DFT results

- trigonal Ga3SbB2N6 (P3m1, no. 156): rev-vdW-DF2 formation energy 0.15 eV/atom